binary-encounter-Bethe (BEB) theory on Hartree-Fock orbitals with an ωB97M-V threshold predicts that gaseous SbMe2(iPr) (name: isopropyldimethylantimony) (remark: not checked against measurements) has an electron-impact TICS at 10 eV of 0.587 Å², an electron-impact TICS at 12 eV of 1.51 Å², an electron-impact TICS at 15 eV of 3.26 Å², an electron-impact TICS at 20 eV of 7.58 Å², an electron-impact TICS at 30 eV of 13.6 Å² and an electron-impact TICS at 50 eV of 18.1 Å².

binary-encounter-Bethe (BEB) theory on Hartree-Fock orbitals with an ωB97M-V threshold predicts that gaseous Si(OMe)3(OPh) (name: trimethoxy(phenoxy)silane) (remark: not checked against measurements) has an electron-impact TICS at 10 eV of 0.460 Å², an electron-impact TICS at 12 eV of 1.20 Å², an electron-impact TICS at 15 eV of 3.14 Å², an electron-impact TICS at 20 eV of 8.14 Å², an electron-impact TICS at 30 eV of 17.0 Å² and an electron-impact TICS at 50 eV of 25.3 Å².

binary-encounter-Bethe (BEB) theory on Hartree-Fock orbitals with an ωB97M-V threshold predicts that gaseous CHFBr (name: bromofluoromethyl radical) (remark: not checked against measurements) has an electron-impact TICS at 10 eV of 0.0823 Å², an electron-impact TICS at 12 eV of 0.262 Å², an electron-impact TICS at 15 eV of 1.04 Å², an electron-impact TICS at 20 eV of 2.37 Å², an electron-impact TICS at 30 eV of 4.42 Å² and an electron-impact TICS at 50 eV of 6.23 Å².

binary-encounter-Bethe (BEB) theory on Hartree-Fock orbitals with an ωB97M-V threshold predicts that gaseous Rh(hfac)(C2H4)2 (name: bis(ethylene)(hexafluoroacetylacetonato)rhodium) (remark: not checked against measurements; Hartree-Fock's electronic state may differ from DFT's) has an electron-impact TICS at 10 eV of 0.318 Å², an electron-impact TICS at 12 eV of 1.00 Å², an electron-impact TICS at 15 eV of 2.88 Å², an electron-impact TICS at 20 eV of 7.17 Å², an electron-impact TICS at 30 eV of 16.2 Å² and an electron-impact TICS at 50 eV of 25.6 Å².

binary-encounter-Bethe (BEB) theory on Hartree-Fock orbitals with an ωB97M-V threshold predicts that gaseous Ge(OH)(Me-amd) (name: (N,N'-dimethylacetamidinato)(hydroxo)germanium) (remark: not checked against measurements) has an electron-impact TICS at 10 eV of 0.599 Å², an electron-impact TICS at 12 eV of 1.36 Å², an electron-impact TICS at 15 eV of 2.89 Å², an electron-impact TICS at 20 eV of 6.51 Å², an electron-impact TICS at 30 eV of 12.4 Å² and an electron-impact TICS at 50 eV of 17.4 Å².

binary-encounter-Bethe (BEB) theory on Hartree-Fock orbitals with an ωB97M-V threshold gives gaseous Li(OH) (name: hydroxolithium) (remark: not checked against measurements) an electron-impact TICS at 10 eV of 0.172 Å², an electron-impact TICS at 12 eV of 0.636 Å², an electron-impact TICS at 15 eV of 1.26 Å², an electron-impact TICS at 20 eV of 2.21 Å², an electron-impact TICS at 30 eV of 3.33 Å² and an electron-impact TICS at 50 eV of 4.20 Å².

binary-encounter-Bethe (BEB) theory on Hartree-Fock orbitals with an ωB97M-V threshold gives gaseous RuF(NH2) (name: amidofluororuthenium) (remark: not checked against measurements; its ionization threshold is unsure; Hartree-Fock's electronic state may differ from DFT's) an electron-impact TICS at 10 eV of 0.0728 Å², an electron-impact TICS at 12 eV of 0.375 Å², an electron-impact TICS at 15 eV of 1.01 Å², an electron-impact TICS at 20 eV of 2.62 Å², an electron-impact TICS at 30 eV of 5.10 Å² and an electron-impact TICS at 50 eV of 7.34 Å².

binary-encounter-Bethe (BEB) theory on Hartree-Fock orbitals with an ωB97M-V threshold predicts that gaseous MgCl(OEt) (name: chloro(ethoxo)magnesium) (remark: not checked against measurements) has an electron-impact TICS at 10 eV of 0.0463 Å², an electron-impact TICS at 12 eV of 0.477 Å², an electron-impact TICS at 15 eV of 1.97 Å², an electron-impact TICS at 20 eV of 4.95 Å², an electron-impact TICS at 30 eV of 9.02 Å² and an electron-impact TICS at 50 eV of 12.3 Å².

binary-encounter-Bethe (BEB) theory on Hartree-Fock orbitals with an ωB97M-V threshold gives gaseous 1,2,4,5-C6H2F4 (name: 1,2,4,5-tetrafluorobenzene) (remark: not checked against measurements) an electron-impact TICS at 10 eV of 0.0594 Å², an electron-impact TICS at 12 eV of 0.473 Å², an electron-impact TICS at 15 eV of 1.16 Å², an electron-impact TICS at 20 eV of 2.65 Å², an electron-impact TICS at 30 eV of 6.48 Å² and an electron-impact TICS at 50 eV of 10.8 Å².

binary-encounter-Bethe (BEB) theory on Hartree-Fock orbitals with an ωB97M-V threshold predicts that gaseous ZnCl(OEt) (name: chloro(ethoxo)zinc) (remark: not checked against measurements) has an electron-impact TICS at 10 eV of 0.0114 Å², an electron-impact TICS at 12 eV of 0.218 Å², an electron-impact TICS at 15 eV of 1.30 Å², an electron-impact TICS at 20 eV of 3.85 Å², an electron-impact TICS at 30 eV of 7.67 Å² and an electron-impact TICS at 50 eV of 11.2 Å².

binary-encounter-Bethe (BEB) theory on Hartree-Fock orbitals with an ωB97M-V threshold predicts that gaseous AsMe (name: methylarsenic) (remark: not checked against measurements) has an electron-impact TICS at 10 eV of 0.427 Å², an electron-impact TICS at 12 eV of 1.13 Å², an electron-impact TICS at 15 eV of 2.18 Å², an electron-impact TICS at 20 eV of 3.88 Å², an electron-impact TICS at 30 eV of 6.01 Å² and an electron-impact TICS at 50 eV of 7.34 Å².

binary-encounter-Bethe (BEB) theory on Hartree-Fock orbitals with an ωB97M-V threshold predicts that gaseous Se(OEt) (name: ethoxoselenium) (remark: not checked against measurements) has an electron-impact TICS at 10 eV of 0.189 Å², an electron-impact TICS at 12 eV of 0.700 Å², an electron-impact TICS at 15 eV of 1.68 Å², an electron-impact TICS at 20 eV of 3.86 Å², an electron-impact TICS at 30 eV of 7.14 Å² and an electron-impact TICS at 50 eV of 9.90 Å².

binary-encounter-Bethe (BEB) theory on Hartree-Fock orbitals with an ωB97M-V threshold gives gaseous Pt(O2CH)2 (name: bis(formato)platinum) (remark: not checked against measurements; Hartree-Fock's electronic state may differ from DFT's) an electron-impact TICS at 10 eV of 0.0392 Å², an electron-impact TICS at 12 eV of 0.271 Å², an electron-impact TICS at 15 eV of 1.15 Å², an electron-impact TICS at 20 eV of 3.46 Å², an electron-impact TICS at 30 eV of 7.74 Å² and an electron-impact TICS at 50 eV of 12.0 Å².

binary-encounter-Bethe (BEB) theory on Hartree-Fock orbitals with an ωB97M-V threshold gives gaseous IrOBr3 (name: tribromooxoiridium) (remark: not checked against measurements; Hartree-Fock's electronic state may differ from DFT's) an electron-impact TICS at 10 eV of 0.0521 Å², an electron-impact TICS at 12 eV of 0.644 Å², an electron-impact TICS at 15 eV of 2.68 Å², an electron-impact TICS at 20 eV of 6.59 Å², an electron-impact TICS at 30 eV of 11.8 Å² and an electron-impact TICS at 50 eV of 16.0 Å².

binary-encounter-Bethe (BEB) theory on Hartree-Fock orbitals with an ωB97M-V threshold gives gaseous SiF2(OMe) (name: difluoro(methoxo)silicon) (remark: not checked against measurements) an electron-impact TICS at 10 eV of 0.0566 Å², an electron-impact TICS at 12 eV of 0.216 Å², an electron-impact TICS at 15 eV of 0.552 Å², an electron-impact TICS at 20 eV of 1.58 Å², an electron-impact TICS at 30 eV of 4.15 Å² and an electron-impact TICS at 50 eV of 6.81 Å².

binary-encounter-Bethe (BEB) theory on Hartree-Fock orbitals with an ωB97M-V threshold gives gaseous Cu(OAc)2 (name: bis(acetato)copper) (remark: not checked against measurements; its ionization threshold is unsure; Hartree-Fock's electronic state may differ from DFT's) an electron-impact TICS at 10 eV of 0.00561 Å², an electron-impact TICS at 12 eV of 0.0750 Å², an electron-impact TICS at 15 eV of 0.684 Å², an electron-impact TICS at 20 eV of 3.16 Å², an electron-impact TICS at 30 eV of 8.03 Å² and an electron-impact TICS at 50 eV of 13.0 Å².

binary-encounter-Bethe (BEB) theory on Hartree-Fock orbitals with an ωB97M-V threshold predicts that gaseous MgH(OMe) (name: hydrido(methoxo)magnesium) (remark: not checked against measurements) has an electron-impact TICS at 10 eV of 0.172 Å², an electron-impact TICS at 12 eV of 1.12 Å², an electron-impact TICS at 15 eV of 2.37 Å², an electron-impact TICS at 20 eV of 4.29 Å², an electron-impact TICS at 30 eV of 6.71 Å² and an electron-impact TICS at 50 eV of 8.38 Å².

binary-encounter-Bethe (BEB) theory on Hartree-Fock orbitals with an ωB97M-V threshold gives gaseous SnH2(OMe)2 (name: dihydridodimethoxotin) (remark: not checked against measurements) an electron-impact TICS at 10 eV of 0.00646 Å², an electron-impact TICS at 12 eV of 0.406 Å², an electron-impact TICS at 15 eV of 1.54 Å², an electron-impact TICS at 20 eV of 4.20 Å², an electron-impact TICS at 30 eV of 8.46 Å² and an electron-impact TICS at 50 eV of 12.1 Å².

binary-encounter-Bethe (BEB) theory on Hartree-Fock orbitals with an ωB97M-V threshold gives gaseous Al(acac)3 (name: tris(acetylacetonato)aluminium) (remark: not checked against measurements) an electron-impact TICS at 10 eV of 1.09 Å², an electron-impact TICS at 12 eV of 2.35 Å², an electron-impact TICS at 15 eV of 5.15 Å², an electron-impact TICS at 20 eV of 13.6 Å², an electron-impact TICS at 30 eV of 27.6 Å² and an electron-impact TICS at 50 eV of 40.5 Å².

binary-encounter-Bethe (BEB) theory on Hartree-Fock orbitals with an ωB97M-V threshold predicts that gaseous SbBr2(NH2) (name: amidodibromoantimony) (remark: not checked against measurements) has an electron-impact TICS at 10 eV of 0.0361 Å², an electron-impact TICS at 12 eV of 0.710 Å², an electron-impact TICS at 15 eV of 3.01 Å², an electron-impact TICS at 20 eV of 6.60 Å², an electron-impact TICS at 30 eV of 11.0 Å² and an electron-impact TICS at 50 eV of 14.1 Å².

binary-encounter-Bethe (BEB) theory on Hartree-Fock orbitals with an ωB97M-V threshold gives gaseous SOCl (name: chlorooxosulfur) (remark: not checked against measurements) an electron-impact TICS at 10 eV of 0.0181 Å², an electron-impact TICS at 12 eV of 0.158 Å², an electron-impact TICS at 15 eV of 0.701 Å², an electron-impact TICS at 20 eV of 2.15 Å², an electron-impact TICS at 30 eV of 4.44 Å² and an electron-impact TICS at 50 eV of 6.49 Å².

binary-encounter-Bethe (BEB) theory on Hartree-Fock orbitals with an ωB97M-V threshold gives gaseous PH2(NCO) (name: (isocyanato)phosphine) (remark: not checked against measurements) an electron-impact TICS at 10 eV of 0.0126 Å², an electron-impact TICS at 12 eV of 0.320 Å², an electron-impact TICS at 15 eV of 0.997 Å², an electron-impact TICS at 20 eV of 2.47 Å², an electron-impact TICS at 30 eV of 5.02 Å² and an electron-impact TICS at 50 eV of 7.26 Å².

binary-encounter-Bethe (BEB) theory on Hartree-Fock orbitals with an ωB97M-V threshold gives gaseous Hthd (name: 2,2,6,6-tetramethyl-3,5-heptanedione (enol)) (remark: not checked against measurements) an electron-impact TICS at 10 eV of 0.214 Å², an electron-impact TICS at 12 eV of 0.620 Å², an electron-impact TICS at 15 eV of 2.21 Å², an electron-impact TICS at 20 eV of 7.89 Å², an electron-impact TICS at 30 eV of 17.3 Å² and an electron-impact TICS at 50 eV of 26.0 Å².

binary-encounter-Bethe (BEB) theory on Hartree-Fock orbitals with an ωB97M-V threshold gives gaseous IrF2(NH2) (name: amidodifluoroiridium) (remark: not checked against measurements; Hartree-Fock's electronic state may differ from DFT's) an electron-impact TICS at 10 eV of 0.101 Å², an electron-impact TICS at 12 eV of 0.376 Å², an electron-impact TICS at 15 eV of 1.12 Å², an electron-impact TICS at 20 eV of 2.58 Å², an electron-impact TICS at 30 eV of 5.46 Å² and an electron-impact TICS at 50 eV of 8.22 Å².